Q: What does r²SCAN give for the (110) facet of ZrRuFeSn (space group #216) (6.7 Å thick film) (remark: doubtful)?
A: The total magnetic moment per atom is 0.49 Bohr magnetons per atom.

Q: What does r²SCAN+rVV10 give for the (110) facet of TaMnCo2 (space group #225) (4.2 Å thick film)?
A: The total magnetic moment per atom is 1.24 Bohr magnetons per atom.